DFT results

According to DFT-PBE, W6PdZn [P4/mmm] (-1.6% uniaxial strain along [110]) has a length of lattice vector a of 3.980 Å, a lattice constant c of 7.881 Å, a mass per unit volume of 16.96 g/cm^3, a mean NN distance of 2.792 Å, a smallest first-neighbour distance of zinc of 2.788 Å and a longest Zn–neighbour distance in the first coordination sphere of 2.826 Å.

At the DFT-r2SCAN level, eta-Hf3N2 [R-3m] (-2% biaxial strain in the (0001) plane) shows a length of lattice vector a of 3.144 Å, a lattice constant c of 23.59 Å, a mass per unit volume of 13.90 g/cm^3, a mean NN distance of 2.249 Å, a smallest first-neighbour distance of nitrogen of 2.227 Å and a longest N–neighbour distance in the first coordination sphere of 2.283 Å. Measurements on unstrained Hf3N2 (ε, R-3m) find a = 3.206, c = 23.26 Å (X-ray powder diffraction).

At the DFT-PBE level, AlIn2Ga3N6 [Cm] (+0.5% uniaxial strain along [100]) shows a length of lattice vector a of 5.782 Å, a b of 9.953 Å, a lattice constant c of 5.401 Å, a mass per unit volume of 5.875 g/cm^3, a mean NN distance of 1.969 Å and a smallest first-neighbour distance of gallium of 1.931 Å.

At the DFT-PBEsol level, hafnium tin oxide (HfSn₃O₈) [P2/m] ((001) in-plane biaxial strain of +2.4%) shows a length of lattice vector a of 4.906 Å, a b of 3.283 Å, a lattice constant c of 9.282 Å, a mass per unit volume of 7.361 g/cm^3, a mean NN distance of 2.072 Å and a smallest first-neighbour distance of hafnium of 2.082 Å.

According to PBE+U, thallium vanadium oxide (Tl₆VO₅) [I4mm] has a length of lattice vector a of 7.519 Å and a lattice constant c of 11.62 Å.

According to DFT-PBEsol, antifluorite dipotassium monoxide (+0.8% [111] uniaxial strain) has a length of lattice vector a of 6.352 Å, a mass per unit volume of 2.441 g/cm^3, a mean NN distance of 2.745 Å, a smallest first-neighbour distance of oxygen of 2.745 Å, a longest O–neighbour distance in the first coordination sphere of 2.768 Å and a mean strain normal to the load axis of -0.294 %. In experiments on unstrained K2O (CaF2 type, Fm-3m), the density is 2.32 g/cm³. In experiments on unstrained K2O (antifluorite, Fm-3m), a = 6.449 Å.

At the DFT-PBE level, CsFe₁₂Zn intermetallic [Fm-3c] shows a length of lattice vector a of 11.77 Å.

At the DFT-PBEsol level, Ga₂Al₂GeO₈ [Cm] (-1% [001] uniaxial strain) shows a length of lattice vector a of 11.96 Å, a b of 2.974 Å, a lattice constant c of 9.204 Å, a mass per unit volume of 4.831 g/cm^3, a mean NN distance of 1.827 Å and a smallest first-neighbour distance of oxygen of 1.765 Å.

According to DFT-PBEsol, silicon(IV) selenide [P3₁21] ((0001) in-plane biaxial strain of -1%) has a length of lattice vector a of 5.909 Å, a lattice constant c of 7.208 Å, a mass per unit volume of 4.253 g/cm^3, a mean NN distance of 2.303 Å, a smallest first-neighbour distance of selenium of 2.303 Å and a longest Se–neighbour distance in the first coordination sphere of 2.304 Å. Experiment gives unstrained SiSe2 (phase not stated) a density of 3.665 g/cm³.

According to DFT-PBEsol, h-BN-type magnesium monoxide (at p = 16 GPa) has a length of lattice vector a of 3.375 Å, a lattice constant c of 4.067 Å, a mass per unit volume of 3.337 g/cm^3, a mean NN distance of 1.948 Å, a smallest first-neighbour distance of oxygen of 1.948 Å and a longest O–neighbour distance in the first coordination sphere of 2.033 Å. In the lab, MgO (Fm-3m) at ambient pressure shows a density of 3.58 g/cm³ (Irtran 5).

According to DFT (LDA), Co₂AlPb₂ intermetallic [P-3m1] ((0001) in-plane biaxial strain of +2%) has a length of lattice vector a of 4.072 Å, a mass per unit volume of 10.18 g/cm^3, a mean NN distance of 2.519 Å, a smallest first-neighbour distance of aluminum of 2.435 Å, a longest Al–neighbour distance in the first coordination sphere of 2.435 Å and a strain along the (0001) plane normal of -3.168 %.

According to DFT-PBE, Al₅P₃As₂ [R3m] (+2% [0001] uniaxial strain) has a length of lattice vector a of 3.941 Å, a lattice constant c of 49.43 Å, a mass per unit volume of 2.830 g/cm^3, a mean NN distance of 2.424 Å, a smallest first-neighbour distance of arsenic of 2.450 Å and a longest As–neighbour distance in the first coordination sphere of 2.505 Å.

At the DFT-PBEsol level, Zr2Ti2CoPt [C2/m] (-1% biaxial strain in the (100) plane) shows a length of lattice vector a of 8.698 Å, a b of 5.248 Å, a lattice constant c of 5.220 Å, a mass per unit volume of 9.003 g/cm^3, a mean NN distance of 2.679 Å and a smallest first-neighbour distance of cobalt of 2.540 Å.

According to DFT-PBEsol, Co₄SiGe₃ [R3] ((0001) in-plane biaxial strain of +2%) has a length of lattice vector a of 6.543 Å, a lattice constant c of 7.692 Å, a mass per unit volume of 8.415 g/cm^3, a mean NN distance of 2.334 Å, a smallest first-neighbour distance of cobalt of 2.276 Å and a longest Co–neighbour distance in the first coordination sphere of 2.857 Å.

At the DFT-PBEsol level, manganese germanide (Mn₃Ge) [Pm-3n] shows a length of lattice vector a of 4.470 Å, a mass per unit volume of 8.827 g/cm^3, a mean NN distance of 2.301 Å, a smallest first-neighbour distance of manganese of 2.235 Å and a longest Mn–neighbour distance in the first coordination sphere of 2.737 Å.

At the DFT-PBEsol level, vanadium hafnium niobium oxide (VHf₂NbO₈) [Cmm2] shows a length of lattice vector a of 6.676 Å, a b of 6.717 Å, a lattice constant c of 6.210 Å, a mass per unit volume of 7.499 g/cm^3 and a mean NN distance of 1.997 Å.